Computed values

r2SCAN+rVV10 run on CoPtGe2 (P2_1/m), Fe_Co center, substituted fraction x = 1/8 finished: mean density of states in a window of roughly ±0.4 eV centred on EF = 0.311 states/eV per atom
HISS run on divanadium trisulfide (V2S3) (R-3c), (11-20) face, slab thickness = 8.4 Å finished: magnetic moment = 0.80 μ_B/atom